BaTa2O6 (barium metatantalate) in No. 162 by a search for hops corrected in HSE06 (with a learned potential, which alone relaxed some or all structures) -> HSE06-calculated migration energy Em of Cu_i along the easiest route 0.263 eV